Simulation summary

Crystal & Symmetry & Case & Functional & Remark & Result \\
\hline
Zr3Nb3Pt2 & R32 & - & LDA & doubtful: it includes the strain energy of another functional's geometry & energy of formation -0.51 eV per atom \\
Fe₄Co₄Ni₅ & I4/m & neutral Co vacancy, 26 atoms per supercell, pure elements as reference & MACE-MPA-0 (machine-learned potential) & - & defect formation energy 1.65 eV \\
Mg₄Ta₃TiN₈ & R-3m & neutral Mg vacancy (site 2 of 2), 32 atoms per supercell, pure elements as reference & r²SCAN & - & defect formation energy 2.08 eV \\
CsRbV2N4 & F-43m & - & vdW-DF-cx & - & elastic Debye temperature 393.3 K \\
Sc₃Ta₂NbC₆ & C2/m & (010)-oriented surface, 4.8 Å thick & r²SCAN & - & surface energy 3.57 J/m² \\
Bi2InO4F & C2/m & (010) surface, 8.5 Å film & HSE06 & - & ionization potential 6.31 eV \\
Cd₃Zn₂Se₂Te₃ & Cm & Cd-site In (next to 4 Se), 1/9 substitution & PBEsol & doubtful & substitution energy 0.84 eV \\
Zr2AuAg & I4/mmm & (100) surface, 10.6 Å film & HSE06 & - & work function 3.70 eV \\
Rb2LiAs & Cmcm & (010) surface, 20.5 Å film & HSE06 & doubtful: the run may have ended in a false, metastable or unconverged electronic or spin state & ionization potential 2.59 eV \\
Ta₃W₂Mo₃ & Immm & (100)-oriented surface, 6.4 Å thick & r²SCAN & doubtful: the cells may differ in a second way, such as a distortion that only some of them made, so their differences needn't come from the stated change & mean distance to the nearest neighbour 2.547 Å; distance between the film's outermost nuclei 4.688 Å; shortest distance between two atoms 2.456 Å \\
Hf₃S₃Se₂Te & P3m1 & - & rMS-RPBEl & doubtful & density of states within about 0.4 eV of the Fermi level 0.170 states/eV per atom \\
IrCu3 & R-3m & (11-20) surface, 7.8 Å film & HSE06 & doubtful: it includes the strain energy of another functional's geometry & surface energy 2.00 J/m² \\
UAs & Pm-3m & (110) surface, 12.2 Å film & PBEsol & - & surface energy 1.17 J/m² \\
La3AuGa2 & P4/mmm & (110) surface, 5.3 Å film & PET-MAD-S 1.6 (machine-learned potential) & - & surface energy 0.83 J/m² \\
B2 IrAl & Pm-3m & Ir-site Pb, 1/16 substitution & HSE06 & doubtful: it includes the strain energy of another functional's geometry & substitution energy 6.67 eV \\
ZrTaCo₃Ni & R3m & - & r²SCAN & - & net moment 0.58 μB per atom \\